| Formula | Symmetry | Case | Functional | Remark | Result |
|---|---|---|---|---|---|
| pyrochlore Sc2Si2O7 | Fd-3m | substitutional Cl on the O site, site 48f at 0.43 0.12 0.12 | r2SCAN with HSE06 band edges | further charges may be stable | number of singly occupied orbitals in the +1 charge state 0.00; number of singly occupied orbitals in the 0 charge state 1 |
| Sb2O3 | Pccn | Cu interstitial defect | r2SCAN with HSE06 band edges | - | number of singly occupied orbitals in the +3 charge state 0.00; number of singly occupied orbitals in the +2 charge state 1; number of singly occupied orbitals in the +1 charge state 0.00; number of singly occupied orbitals in the -1 charge state 0.00 |
| Zn3BeS4 | I-42m | interstitial S | r2SCAN with HSE06 band edges | - | number of singly occupied orbitals in the +2 charge state 0.00; number of singly occupied orbitals in the +1 charge state 1; number of singly occupied orbitals in the 0 charge state 0.00; number of singly occupied orbitals in the -2 charge state 0.00 |
| ordered ZnTe0.2Se0.8 | I-4m2 | Se self-interstitial | r2SCAN with HSE06 band edges | - | number of singly occupied orbitals in the +1 charge state 1; number of singly occupied orbitals in the 0 charge state 0.00 |
| K2AgSb | Cmcm | Ni on Ag's site | r2SCAN+rVV10 with HSE06 band edges | - | number of singly occupied orbitals in the +1 charge state 2; number of singly occupied orbitals in the 0 charge state 1; number of singly occupied orbitals in the -1 charge state 0.00 |
| Cu2CdSiSeS3 | Cm | N on Se's site | r2SCAN with HSE06 band edges | further charges may be stable | number of singly occupied orbitals in the 0 charge state 1; number of singly occupied orbitals in the -1 charge state 0.00 |
| C12H10Cl2CsN2O4 | P-1 | vacant C site, site 2i at 0.27 0.86 0.2 | r2SCAN+rVV10 with HSE06 band edges | - | number of singly occupied orbitals in the 0 charge state 2 |
| ordered Hf0.5Zr0.5O2 | P-4m2 | vacant Hf site | r2SCAN with HSE06 band edges | - | number of singly occupied orbitals in the +4 charge state 0.00; number of singly occupied orbitals in the +3 charge state 1; number of singly occupied orbitals in the +2 charge state 0.00; number of singly occupied orbitals in the +1 charge state 1; number of singly occupied orbitals in the -4 charge state 0.00 |